First-principles data

[HSE06] In4Al2NSb3As2 [Pm]: energy of formation = -0.1 eV/atom
[r²SCAN+D3(BJ)] YCdNS [R-3m]: energy of formation = -1.0 eV/atom
[SevenNet-0 (machine-learned potential)] dysprosium aluminate (DyAlO3) [R-3c]: energy of formation = -3.3 eV/atom; vs experiment: DyAlO3 (perovskite, Pnma): formation enthalpy -1794.6 kJ/mol (298 K)
[PET-OMat-S (machine-learned potential)] WRh2Cu [I4/mmm]: energy of formation = -0.1 eV/atom
[HSE06] PbInFeF6 [P3m1]: energy of formation = -2.3 eV/atom
[r²SCAN] Li4BaSb2 [R-3m]: energy of formation = -0.9 eV/atom
[PET-MAD-S 1.6 (machine-learned potential)] strontium nitride fluoride (Sr2NF) [R-3m]: energy of formation = -2.1 eV/atom
[r²SCAN] Sn3Si5 [R3m]: energy of formation = 0.2 eV/atom
[vdW-DF3-opt2] BaAgGa6 [P4/mmm]: energy of formation = -0.3 eV/atom
[r²SCAN+rVV10] MgCdHgTe3 [Imm2] (remark: doubtful: it includes the strain energy of another functional's geometry): energy of formation = -0.6 eV/atom
[r²SCAN+SOC] RhPtAl2 [Fm-3m]: energy of formation = -1.0 eV/atom
[PBEsol+SOC] Ti2GaN [R3m] (remark: doubtful: it includes the strain energy of another functional's geometry): energy of formation = -1.3 eV/atom